Simulation summary

transition-state theory on rev-vdW-DF2//r2SCAN+rVV10 predicts that the reaction O-SbCl2* + H2S → O-SbCl(SH)* + HCl (co-reactant's ligand exchange; following O-H* + SbCl3 → O-SbCl2* + HCl; the grafted Sb is bonded to one O of the surface) on α-cristobalite SiO2(101) terminated by 4.9 non-geminal single silanol groups per nm² (surface cell area 1.63 nm²) (remark: r2SCAN+rVV10 missed its lab check on barriers; a higher saddle may lie on the way; the products lie above the transition state) has a log10 r (r in s⁻¹ per free site), from the gas phase at 1 Torr and 100 °C of -1.2, a log10 r (r in s⁻¹ per free site), from the gas phase at 1 Torr and 200 °C of -0.6, a log10 r (r in s⁻¹ per free site), from the gas phase at 1 Torr and 300 °C of -0.2, a log10 r (r in s⁻¹ per free site), from the gas phase at 1 Torr and 400 °C of 0.1, a log10(k/s⁻¹) from the adsorbed state at 100 °C of 3.3 and a log10(k/s⁻¹) from the adsorbed state at 200 °C of 4.9.